First-principles data

gallium zinc oxide (amorphous, 1 Ga per 5 Zn), Zn atom (bonded to 4 O; 3.63 Å from the defect) at an O vacancy holding one H (charge +1; as H on metal; the missing O was bonded to 5 Zn; nearest metals Zn at 1.9 Å, Zn at 2.3 Å, Zn at 2.3 Å, Zn at 2.4 Å and Zn at 2.7 Å) by r2SCAN (remark: not checked against measurements; a learned potential made the glass; without the cell's charged background, about 0.2 eV higher per unit of positive charge; with the core hole its sign may differ) -> initial-state Zn 1s core-level shift (CLS) from the mean Zn binding energy in the defect-free film -0.54 eV, initial-state Zn 1s core-level shift (CLS) from the same atom's binding energy in the pristine structure -0.09 eV
gallium zinc oxide (amorphous, 2 Ga per 1 Zn), Zn atom (bonded to 5 O; to 6 O without the defect; 3.86 Å from the defect) at an O vacancy (charge +2; the missing O was bonded to 2 Ga and 2 Zn; nearest metals Ga at 2.1 Å, Ga at 2.3 Å, Zn at 2.4 Å, Zn at 2.7 Å and Ga at 3.6 Å) by r2SCAN (remark: not checked against measurements; a learned potential made the glass; without the cell's charged background, about 0.2 eV higher per unit of positive charge; with the core hole its sign may differ) -> initial-state Zn 1s core-level shift (CLS) from the mean Zn binding energy in the defect-free film 0.18 eV, initial-state Zn 1s core-level shift (CLS) from the same atom's binding energy in the pristine structure 0.15 eV
low-density a-InGaZnO4 model with ρ = 4.75 g·cm⁻³, Zn atom (bonded to 4 O; 2.40 Å from the defect) at two interstitial H from a split H2 (charge 0; as one H on metal and a hydroxyl; the metals nearest to either H are In at 1.7 Å, Zn at 2.4 Å, Zn at 2.4 Å, In at 2.8 Å and Zn at 3.4 Å) by r2SCAN (remark: not checked against measurements; a learned potential made the glass; the structure isn't a minimum in HSE06; with the core hole its sign may differ) -> initial-state Zn 1s core-level shift (CLS) from the mean Zn binding energy in the defect-free film 0.72 eV, initial-state Zn 1s core-level shift (CLS) from the same atom's binding energy in the pristine structure 0.46 eV
amorphous oxide with a metal composition of In:Ga:Zn = 1:2:1, Zn atom (bonded to 4 O and 1 H; to 4 O without the defect; 2.20 Å from the defect) at an O vacancy holding two H (charge 0; as two H on metals; the missing O was bonded to 2 Ga and 1 Zn; nearest metals Ga at 1.7 Å, Zn at 2.6 Å, Ga at 2.6 Å, Ga at 3.1 Å and Ga at 3.1 Å) by r2SCAN (remark: not checked against measurements; a learned potential made the glass; includes a lasting rearrangement of the glass; with the core hole its sign may differ) -> initial-state Zn 1s core-level shift (CLS) from the mean Zn binding energy in the defect-free film -0.05 eV, initial-state Zn 1s core-level shift (CLS) from the same atom's binding energy in the pristine structure -0.01 eV
amorphous oxide with a metal composition of In:Ga:Zn = 1:3:6, Zn atom (bonded to 4 O; 2.03 Å from the defect) at an O vacancy (charge +2; the missing O was bonded to 1 Ga and 3 Zn; nearest metals Zn at 2.0 Å, Zn at 2.1 Å, Zn at 2.1 Å, Ga at 2.5 Å and Zn at 3.2 Å) by r2SCAN (remark: not checked against measurements; a learned potential made the glass; without the cell's charged background, about 0.2 eV higher per unit of positive charge; with the core hole its sign may differ) -> initial-state Zn 1s core-level shift (CLS) from the mean Zn binding energy in the defect-free film 0.25 eV, initial-state Zn 1s core-level shift (CLS) from the same atom's binding energy in the pristine structure 0.00 eV
amorphous oxide with a metal composition of In:Ga:Zn = 1:4:1, Zn atom (bonded to 4 O; 3.87 Å from the defect) at an O vacancy (charge 0; the missing O was bonded to 1 In and 2 Ga; nearest metals In at 1.2 Å, Ga at 1.6 Å, Ga at 3.2 Å, Ga at 3.3 Å and Ga at 3.4 Å) by r2SCAN (remark: not checked against measurements; a learned potential made the glass; includes a lasting rearrangement of the glass; with the core hole its sign may differ) -> initial-state Zn 1s core-level shift (CLS) from the mean Zn binding energy in the defect-free film 0.09 eV, initial-state Zn 1s core-level shift (CLS) from the same atom's binding energy in the pristine structure -0.07 eV
indium zinc oxide (amorphous, 1 In per 2 Zn), Zn atom (bonded to 4 O; 3.38 Å from the defect) at an O vacancy (charge 0; the missing O was bonded to 2 In and 2 Zn; nearest metals Zn at 1.7 Å, In at 2.1 Å, In at 2.1 Å, Zn at 2.7 Å and Zn at 3.3 Å) by r2SCAN (remark: not checked against measurements; a learned potential made the glass; it may ionize in a larger cell; with the core hole its sign may differ) -> initial-state Zn 1s core-level shift (CLS) from the mean Zn binding energy in the defect-free film 0.06 eV, initial-state Zn 1s core-level shift (CLS) from the same atom's binding energy in the pristine structure -0.02 eV
amorphous oxide with a metal composition of In:Ga:Zn = 2:3:1, Zn atom (bonded to 4 O; 3.67 Å from the defect) at an O vacancy holding two H (charge 0; as two H on metals; the missing O was bonded to 1 In and 2 Ga; nearest metals In at 1.9 Å, Ga at 2.0 Å, Ga at 2.5 Å, Ga at 3.2 Å and Ga at 3.6 Å) by r2SCAN (remark: not checked against measurements; a learned potential made the glass; includes a lasting rearrangement of the glass; with the core hole its sign may differ) -> initial-state Zn 1s core-level shift (CLS) from the mean Zn binding energy in the defect-free film -0.15 eV, initial-state Zn 1s core-level shift (CLS) from the same atom's binding energy in the pristine structure -0.08 eV
indium zinc oxide (amorphous, 1 In per 3 Zn), Zn atom (bonded to 4 O; 2.79 Å from the defect) at interstitial H (charge +1; as a hydroxyl; nearest metals Zn at 2.3 Å, Zn at 2.4 Å, Zn at 2.5 Å, Zn at 2.8 Å and In at 3.3 Å) by r2SCAN (remark: not checked against measurements; a learned potential made the glass; includes a lasting rearrangement of the glass; without the cell's charged background, about 0.2 eV higher per unit of positive charge; with the core hole its sign may differ) -> initial-state Zn 1s core-level shift (CLS) from the mean Zn binding energy in the defect-free film 0.27 eV, initial-state Zn 1s core-level shift (CLS) from the same atom's binding energy in the pristine structure -0.32 eV
indium zinc oxide (amorphous, 1 In per 5 Zn), Zn atom (bonded to 4 O; 2.72 Å from the defect) at an O vacancy (charge 0; the missing O was bonded to 2 In and 2 Zn; nearest metals In at 1.2 Å, Zn at 2.0 Å, In at 2.5 Å, Zn at 2.7 Å and Zn at 3.6 Å) by r2SCAN (remark: not checked against measurements; a learned potential made the glass; with the core hole its sign may differ) -> initial-state Zn 1s core-level shift (CLS) from the mean Zn binding energy in the defect-free film 0.31 eV, initial-state Zn 1s core-level shift (CLS) from the same atom's binding energy in the pristine structure 0.32 eV
amorphous oxide with a metal composition of In:Ga:Zn = 3:2:1, Zn atom (bonded to 4 O; 3.44 Å from the defect) at interstitial H (charge +1; as a hydroxyl; nearest metals In at 2.4 Å, In at 2.6 Å, Ga at 3.0 Å, In at 3.1 Å and In at 3.3 Å) by r2SCAN (remark: not checked against measurements; a learned potential made the glass; without the cell's charged background, about 0.2 eV higher per unit of positive charge; with the core hole its sign may differ) -> initial-state Zn 1s core-level shift (CLS) from the mean Zn binding energy in the defect-free film 0.19 eV, initial-state Zn 1s core-level shift (CLS) from the same atom's binding energy in the pristine structure 0.02 eV
amorphous oxide with a metal composition of In:Ga:Zn = 5:1:6, Zn atom (neighbours O at 1.94, 1.98 and 2.03 Å; H at 1.64 Å; nearest metal Zn at 2.87 Å; 1.64 Å from the defect) at an O vacancy holding one H (charge +1; as H on metal; the missing O was bonded to 1 In and 2 Zn; nearest metals Zn at 1.9 Å, Zn at 2.0 Å, In at 2.3 Å, Zn at 2.8 Å and Zn at 3.1 Å) by r2SCAN (remark: not checked against measurements; a learned potential made the glass; includes a lasting rearrangement of the glass; without the cell's charged background, about 0.2 eV higher per unit of positive charge; with the core hole its sign may differ) -> initial-state Zn 1s core-level shift (CLS) from the mean Zn binding energy in the defect-free film 0.46 eV, initial-state Zn 1s core-level shift (CLS) from the same atom's binding energy in the pristine structure 0.69 eV
indium zinc oxide (amorphous, 5 In per 1 Zn), Zn atom (bonded to 4 O; 2.29 Å from the defect) at an O vacancy (charge +2; the missing O was bonded to 2 In and 2 Zn; nearest metals Zn at 2.3 Å, In at 2.4 Å, In at 2.4 Å, Zn at 2.7 Å and In at 3.8 Å) by r2SCAN (remark: not checked against measurements; a learned potential made the glass; without the cell's charged background, about 0.2 eV higher per unit of positive charge; with the core hole its sign may differ) -> initial-state Zn 1s core-level shift (CLS) from the mean Zn binding energy in the defect-free film 0.64 eV, initial-state Zn 1s core-level shift (CLS) from the same atom's binding energy in the pristine structure 0.64 eV
amorphous oxide with a metal composition of In:Ga:Zn = 1:1:4, Zn atom (bonded to 4 O; 3.49 Å from the defect) at an O vacancy holding one H (charge +1; as H on metal; the missing O was bonded to 2 Ga and 2 Zn; nearest metals Ga at 1.8 Å, Ga at 1.9 Å, Zn at 2.5 Å, Zn at 2.7 Å and Zn at 3.3 Å) by r2SCAN (remark: not checked against measurements; a learned potential made the glass; includes a lasting rearrangement of the glass; without the cell's charged background, about 0.2 eV higher per unit of positive charge; with the core hole its sign may differ) -> initial-state Zn 1s core-level shift (CLS) from the mean Zn binding energy in the defect-free film 0.17 eV, initial-state Zn 1s core-level shift (CLS) from the same atom's binding energy in the pristine structure -0.01 eV
amorphous oxide with a metal composition of In:Ga:Zn = 2:1:3, Zn atom (bonded to 4 O; 3.66 Å from the defect) at an O vacancy holding one H (charge +1; as H on metal; the missing O was bonded to 3 In and 1 Zn; nearest metals In at 2.0 Å, Zn at 2.3 Å, In at 2.4 Å, In at 2.5 Å and Zn at 2.8 Å) by r2SCAN (remark: not checked against measurements; a learned potential made the glass; without the cell's charged background, about 0.2 eV higher per unit of positive charge; with the core hole its sign may differ) -> initial-state Zn 1s core-level shift (CLS) from the mean Zn binding energy in the defect-free film -0.08 eV, initial-state Zn 1s core-level shift (CLS) from the same atom's binding energy in the pristine structure 0.01 eV
gallium zinc oxide (amorphous, 1 Ga per 2 Zn), Zn atom (bonded to 4 O; 2.83 Å from the defect) at interstitial H (charge -1; as H on metal; nearest metals Ga at 1.6 Å, Zn at 1.7 Å, Zn at 2.8 Å, Ga at 3.1 Å and Zn at 3.4 Å) by r2SCAN (remark: not checked against measurements; a learned potential made the glass; usually not the lowest form at this charge; includes a lasting rearrangement of the glass; without the cell's charged background, about 0.2 eV higher per unit of positive charge; with the core hole its sign may differ) -> initial-state Zn 1s core-level shift (CLS) from the mean Zn binding energy in the defect-free film 0.09 eV, initial-state Zn 1s core-level shift (CLS) from the same atom's binding energy in the pristine structure 0.11 eV